| Compound | Space group | Method | Voigt–Reuss–Hill shear modulus [GPa] | E_Hill [GPa] |
|---|---|---|---|---|
| TiMoAl₄ | P2/m, monoclinic | PET-OMat-S (machine-learned potential) | 64.16 | 163.1 |